At the r²SCAN+rVV10 level, amorphous Si70Ca30 oxide (remark: a learned potential made the glass) shows a Cahill-Pohl minimum thermal conductivity at 300 K of 0.99 W/m·K, a high-temperature minimum thermal conductivity (Cahill model) of 1.1 W/m·K, a longitudinal wave velocity of 5.44 km/s and a S-wave velocity of 3.18 km/s.
At the r²SCAN+rVV10 level, amorphous Ge36Se42S22 (remark: a learned potential made the glass; its conductivities tend to be high) shows a Cahill-Pohl minimum thermal conductivity at 300 K of 0.30 W/m·K, a high-temperature minimum thermal conductivity (Cahill model) of 0.30 W/m·K, a longitudinal wave velocity of 2.45 km/s and a S-wave velocity of 1.36 km/s.
According to r²SCAN+rVV10, a-Si23C20N31H26 (at.%, density 2.621 g/cm³) (remark: a learned potential made the glass) has a Cahill-Pohl minimum thermal conductivity at 300 K of 1.7 W/m·K, a high-temperature minimum thermal conductivity (Cahill model) of 2.8 W/m·K, a longitudinal wave velocity of 9.80 km/s and a S-wave velocity of 5.55 km/s.
According to r²SCAN+rVV10, amorphous 76.5ZrO2·23.5La2O3 (remark: a learned potential made the glass) has a Cahill-Pohl minimum thermal conductivity at 300 K of 0.90 W/m·K, a high-temperature minimum thermal conductivity (Cahill model) of 1.0 W/m·K, a longitudinal wave velocity of 5.20 km/s and a S-wave velocity of 2.71 km/s.